According to r2SCAN meta-GGA, S4 Sb1 Sr1 (space group P$\bar{1}$, #2) (+3% biaxial strain in the (001) plane, other dimensions held) has an average nearest-neighbor distance of 2.434 Å, a shortest S nearest-neighbour distance of 2.078 Å and a maximum distance from S to its first-shell neighbors of 2.980 Å.

At the r2SCAN meta-GGA level, Ag1 Cu3 V6 (space group Amm2, #38) (+2% biaxial strain in the (100) plane, other dimensions held) shows an average nearest-neighbor distance of 2.567 Å, a shortest Ag nearest-neighbour distance of 2.586 Å and a maximum distance from Ag to its first-shell neighbors of 3.072 Å.

At the r2SCAN meta-GGA level, O8 Sb2 Sr3 (space group R$\bar{3}$m, #166) (+2% biaxial strain in the (0001) plane, other dimensions held) shows an average nearest-neighbor distance of 2.018 Å, a shortest Sb nearest-neighbour distance of 1.869 Å and a maximum distance from Sb to its first-shell neighbors of 1.892 Å.

According to r2SCAN meta-GGA, Cr2 O8 Sr3 (space group R$\bar{3}$m, #166) (+1.5% uniaxial strain along [0001], other dimensions held) has an average nearest-neighbor distance of 1.894 Å, a shortest O nearest-neighbour distance of 1.698 Å and a maximum distance from O to its first-shell neighbors of 1.714 Å.

At the r2SCAN meta-GGA level, Hf1 O4 W1 (space group I4$_1$md, #109) (on the lattice of IrWO4) shows an average nearest-neighbor distance of 1.956 Å and an average distance from the Hf site to its 6 nearest neighbors of 2.067 Å.

At the HSE06 hybrid DFT level, As1 Ir2 S2 Sb1 (space group P2$_1$, #4) (+6.75% shear strain between [100] and [010]) shows an average nearest-neighbor distance of 2.381 Å, a shortest Ir nearest-neighbour distance of 2.364 Å and a maximum distance from Ir to its first-shell neighbors of 2.570 Å.

According to DFT (PBEsol), Cu1 O4 Y2 (space group I4/mmm, #139) (on the lattice of Ce2CuO4) has an average nearest-neighbor distance of 2.134 Å and an average distance from the Y site to its 8 nearest neighbors of 2.465 Å.

At the DFT (PBEsol) level, Al1 In1 O4 Zn1 (space group R3m, #160) (on the lattice of InGaZnO4) shows an average nearest-neighbor distance of 1.972 Å and an average distance from the Al site to its 5 nearest neighbors of 1.908 Å.

According to DFT (PBEsol), Au3 V1 (space group Pm$\bar{3}$m, #221) (spins tetrahedral) has an average nearest-neighbor distance of 2.863 Å.

According to r2SCAN meta-GGA, a sheet of WReSeS3 (+2% uniaxial strain along a shortest lattice vector, other dimensions held) has an average nearest-neighbor distance of 2.408 Å, a z$_{max}$ − z$_{min}$ of the atomic positions of 3.220 Å, a shortest Re nearest-neighbour distance of 2.363 Å and a maximum distance from Re to its first-shell neighbors of 2.537 Å.

According to r2SCAN meta-GGA, Al5 Ni1 Ru4 (space group C2/m, #12) (+3% uniaxial strain along [010], other dimensions held) has an average nearest-neighbor distance of 2.539 Å, a shortest Al nearest-neighbour distance of 2.527 Å and a maximum distance from Al to its first-shell neighbors of 3.061 Å.

According to r2SCAN meta-GGA, Ag3 Co2 Ti3 (space group R$\bar{3}$m, #166) (on the lattice of Ti3Ag3Pt2) has an average nearest-neighbor distance of 2.840 Å and an average distance from the Co site to its 12 nearest neighbors of 2.844 Å.